Simulation summary

According to PBEsol ΔSCF on HSE06 geometries, a Ge atom (bonded to 1 Si at 2.43 Å and 2 Ge at 2.46 to 2.61 Å; 2.0 Å from the defect's centre; 4.9 Å into the Si0.5Ge0.5 from the interface) at a Si vacancy (charge -1; spin moment 1 μB; 3.5 Å into the Si0.5Ge0.5 from the interface) in a stack of Si0.5Ge0.5 biaxially strained to match the underlying Si(001) substrate (remark: atoms' shifts narrowly missed their lab check; one small model of the interface; the mean of any spin-split line; includes a move of the unpaired electrons, which photoemission may not show) has a Ge 2p XPS chemical shift relative to the average binding energy inside defect-free Si0.5Ge0.5 of -0.36 eV.
According to r2SCAN+rVV10, the reaction O-H* + AlMe3 → O-AlMe2* + CH4 (first ligand exchange) on Si(111), with one OH on each top Si atom (in-plane supercell area of 1.15 nm²) (remark: its k-points omit Γ, so the gap may be too wide) has an E_LUMO of the reacted slab vs. vacuum (any gas-phase product removed) of -3.66 eV.
At the PBEsol ΔSCF on r2SCAN geometries level, zinc incorporated on the gallium sublattice adjacent to an arsenic vacancy defect in zinc-blende gallium arsenide (charge 0, atom: As with 1 Zn at 2.38 Å and 3 Ga at 2.43 to 2.45 Å, 2.4 Å from the defect) (remark: such values missed their lab check; one k-point can split like atoms by about 0.3 eV) shows an As 3d BE shift vs. pristine crystal of -0.21 eV.
At the r2SCAN ΔSCF on r2SCAN+rVV10 geometries level, an F atom (in F5Mo; bonded to Mo; F-Mo 1.87 Å) of reacted MoF6 (split into F5Mo (on O) and F (on Hf)) on aminated monoclinic HfO2(001) slab with 3.8 NH2 and 3.8 OH per nm², both in bridge sites (adsorbed at a surface density of 0.95 × 10¹⁴ per cm²) (remark: not checked against measurements; the surface is metastable, as it has a lower form; other products may be lower; less sure, as electrons probably drifted into a level that the hole pulls down) shows a F 1s core-electron binding energy shift (ΔCEBE) relative to F bound to Mo in an isolated MoF6 molecule of -4.52 eV and a final-state relaxation contribution to the F 1s chemical shift from fluorine bonded to molybdenum in the free MoF6 molecule of -1.29 eV.
At the HSE06+D3(BJ) level, an O vacancy with added H near the interface of amorphous Al2O3 on monolayer MoS2 (1.5 Å into the amorphous Al2O3 from interface 1) (remark: one site in one model) shows a total spin magnetization in charge state +1 of 0.00 Bohr magnetons, a length of the shortest bond formed by the H atom, with Al, charge state +1 of 1.700 Å and an IAO charge of the H atom, charge state +1 of -0.29 e.
According to ωB97M-V//r2SCAN+rVV10, the ligand transfer F* + BF2Cl → Cl* + BF3, which hands Cl to a top Si atom (originally bonded to 3 O and 1 F) on α-cristobalite SiO2(101) with 4.9 × 10¹⁴ F atoms per cm² (surface area of 1.63 nm² per cell) (remark: not checked against measurements) has a pre-reaction adsorption energy, negative for a bound state of -0.30 eV, a ΔEr from isolated reactants to desorbed products of -0.14 eV, a reaction energy to the adsorbed products, referenced to the separated reactants, excluding desorption of -0.41 eV and an energy change on desorption of the gaseous product of 0.27 eV.
At the r2SCAN-D4/SMD//B3LYP-D4 level, the aqueous cleavage of the Sn-O bond of Sn(OH)-OSnOH (a cluster model of SnO) by H2O2 (keeping its O-O bond) (3 further explicit waters, etchant at 1 mol/L, a path on which the metal first binds the new group) (remark: this method missed its lab check; the metal has fewer neighbors than in many solids, so may react far more easily than its film; the metal may hold too few waters; ωB97M-V's barriers on metals are below measured ones; forms with a further bridge, which can be much lower, were left out) shows a Gibbs free energy barrier at 25 °C (largest rise from the reactants or any preceding minimum) of 32.1 kJ mol⁻¹ and a log10 of the Eyring rate constant per bond (s⁻¹) at 25 °C and 1 M etchant of 7.2.
According to rev-vdW-DF2 with HSE06 band edges, beryllium incorporated on the aluminum sublattice in luzonite Ga0.75Al0.25As in No. 215 (ordered compound, μi set to the pure elements) (remark: not checked against measurements) has a defect formation energy with EF halfway between the VBM and CBM of 0.41 eV and an equilibrium charge state for a mid-gap Fermi level of -1 e.
According to r2SCAN on HSE06 geometries, germanium incorporated on the aluminum sublattice adjacent to germanium incorporated on the aluminum sublattice in wurtzite aluminum nitride in No. 186 (charge -1, spin 1/2, about Cs symmetry, nucleus: Al with 4 N at 1.82 to 1.90 Å, 4.42 Å from the atom with the most spin, mean of 2 alike) (remark: this charge is never the stable one) has a ²⁷Al quadrupolar coupling constant of -3.95 MHz and an atomic spin population (Voronoi partitioning) of 0.001 electrons.
According to rev-vdW-DF2, an ordered monolayer of the carboxylic acid C7HF5O2 (R-COOH → RCOO* + ½ H2, R = pentafluorophenyl) on bare Ru(0001) (3.97 molecules per nm², 2 per cell) (remark: this kind of calculation missed its lab check; such tilts were far too large) has a mean θ_tilt (tail axis to surface normal) of 5.5 degrees.
At the B3LYP-D4/C-PCM level, the first TS of the aqueous Si(OH)2F-OSi(OH)3 + H3PO4 reaction (Si-O bond breaking, cluster model of SiO2) (no further explicit waters, etchant at 1 mol/L, associative path; at this point: Si-O forms) shows a d(Si–O) for the bond to the leaving group of 1.634 Å, a magnitude of the imaginary vibrational frequency of 96 cm-1, an incipient Si–O bond length of 2.136 Å and an angle between the forming bond and the leaving-group bond of 86 degrees.
According to RPBE//r2SCAN+rVV10, the reaction Sc(OH)2* + F* → Sc vacancy + ScF(OH)2(g) at a top Sc atom (originally bonded to 5 F) on ScF3(100) at its fivefold site (1.62 nm² cell) (remark: not checked against measurements; includes a rearrangement of the surface; the vacancy's form may be peculiar to r2SCAN+rVV10) has an energy required for desorption of the etch product of 4.60 eV.
At the r²SCAN level, an extra W atom in amorphous fluorosilicate glass (SiOF) with 7% F (total charge 0, sample mean over the set of cells) (remark: the glass is a bond-switching model) shows a Bader charge of W at the start of migration of 1.18 e, a M_tot (initial state of migration) of 2 Bohr magnetons, a nearest-neighbour distance of W in the initial state of migration of 1.88 Å and a strain energy of the amorphous host at the initial state of the hop of 10.09 eV.
According to rev-vdW-DF2 on r2SCAN+rVV10 geometries, one triplet O2 molecule in ZrO2 (amorphous) (energetically preferred site in one glass model, centered 1.92 Å from the nearest atom of the unperturbed network, closest approach O–Zr at 2.37 Å) (remark: not checked against measurements; a learned potential made the glass; the search can miss sites where the gas takes an electron or reacts) has a solution energy E_sol (gas-phase reference, negative = bound) of 0.88 eV.
At the optB86b-vdW on r2SCAN geometries level, bismuth diffusing by the vacancy mechanism in NiAl (nickel monoaluminide) in No. 221 (from Bi_Ni plus V_Ni, ground-state pair has Bi moved to the Al sublattice, rich-limit chemical potentials from the elements or vanishing vacancy formation energy, competing compounds neglected) (remark: the same calculation in r2SCAN missed its lab check; may not be converged with the cell's size; an upper bound; diffusion in real samples may be far faster) shows an activation energy of diffusion with equilibrium vacancies, Ni-rich of 2.70 eV and an activation energy of diffusion with equilibrium vacancies, Al-rich of 1.64 eV.
According to LAK ΔSCF on r2SCAN geometries, a Ga atom (neighbours O at 1.84, 1.88, 1.96, 1.96 and 2.02 Å; nearest metal Ga at 2.97 Å; 2.41 Å from the defect) at interstitial H (charge +1; as a hydroxyl; nearest metals Ga at 2.4 Å, Ga at 2.4 Å, Ga at 2.5 Å, Ga at 2.5 Å and Ga at 2.6 Å) in a-Ga2O3 (remark: not checked against measurements; a learned potential made the glass; without the cell's charged background, about 0.2 eV higher per unit of positive charge) has a Ga 2p core-level binding energy shift relative to the Ga average in the defect-free film of 0.05 eV.